Calculated properties

[r²SCAN+rVV10] α-cristobalite SiO2(101) surface with 4.9 single silanol groups per nm², band of the Hf-O stretch of O bonded to Hf and Zn (mixed with the Zn-O stretch of O bonded to Hf and Zn; Si-O stretch of OH bonded to Si; one mode per cell) at the reacting site after the step Zn-O-H* + HfCl4 → Zn-O-HfCl3* + HCl (earlier: ZnMe2 binds at O-H and loses Me as CH4, then H2O replaces the grafted group's Me with OH, releasing CH4), 1.6 nm² supercell (remark: such values missed their lab check in r2SCAN+rVV10; the product may have lower forms): harmonic wavenumber = 939 cm-1, harmonic wavenumber with D in place of H = 945 cm-1